Computed values

LiGaSe2 [Pna21], Br substituting for Se (site 1 of 2), 1 in 16
functional: DFT-PBEsol
substitution energy: 0.76 eV

R8 Ge [R-3], In substituting for Ge (site 2 of 2), 1 in 32
functional: PET-OMat-S (machine-learned potential)
substitution energy: 0.45 eV

RuIr3O8 [Cmmm], Bi substituting for Ir (site 2 of 2), 1 in 6
functional: DFT (LDA)
substitution energy: 1.53 eV

SiC [I4/mmm], N substituting for C, under +2% of biaxial strain in the (001) plane, 1 in 16
functional: DFT (LDA)
substitution energy: -2.46 eV

ordered W0.5Mo0.5S2 [P-6m2], Sb at the S position (Sb_S) (next to 3 W), substitution level 1/16
functional: rVV10
substitution energy: 2.81 eV

MoAl5 [C2/c], Sn at the Al position (Sn_Al) (next to 10 Al and 2 Mo), substitution level 1/30
functional: DFT-r2SCAN
substitution energy: 1.63 eV

Cd2ZnS2Se [P3m1], Ga at the Zn position (Ga_Zn), substitution level 1/4
functional: DFT-PBEsol
remark: doubtful: it includes the strain energy of another functional's geometry
substitution energy: 0.72 eV

ordered In0.5Ga0.5Se [P-3m1], Cd at the Ga position (Cd_Ga), (0001)-oriented, in-plane biaxial strain of -1.2%, 1 of 8 sites doped
functional: PBEsol+D3(BJ)
remark: doubtful: it includes the strain energy of another functional's geometry
substitution energy: 0.73 eV

ordered Ge0.75Si0.25 [P2/m], In at the Ge position (In_Ge) (next to 3 Ge and 1 Si), substitution level 1/24
functional: PET-OMAD-S (machine-learned potential)
substitution energy: 0.74 eV

ordered Al0.5Ga0.5As [Cm], Ge at the Ga position (Ge_Ga) (site 3 of 3), substitution level 1/9
functional: SevenNet-0 (machine-learned potential)
substitution energy: 0.77 eV

ordered Ge0.125Si0.875 [R3m], Al at the Ge position (Al_Ge), substitution level 1/4
functional: DFT-PBEsol
substitution energy: 0.91 eV

CaCuP [P6_3/mmc], Mg at the Cu position (Mg_Cu), substitution level 1/8
functional: DFT-PBE
substitution energy: 1.02 eV

ordered PbS0.5Se0.5 [R-3m], Bi at the Pb position (Bi_Pb), biaxial ε∥ = +1.5% in (0001) ({111} in cubic indices), 1/14 substitution
functional: DFT-PBEsol
remark: doubtful
substitution energy: 0.35 eV

bct Sn [I4/mmm], substitutional In (In_Sn), substitution level 1/32
functional: DFT-PBE
remark: doubtful: it includes the strain energy of another functional's geometry
substitution energy: 0.02 eV

ordered Mg0.5Zn0.5S0.75Te0.25 [Amm2], Al at the Zn position (Al_Zn), substitution level 1/8
functional: TPSS
remark: doubtful: it includes the strain energy of another functional's geometry
substitution energy: 0.76 eV

Nb2WMoS8 [P-6m2], Br substituting for S (site 1 of 4), 1 in 24
functional: rev-vdW-DF2
substitution energy: -0.26 eV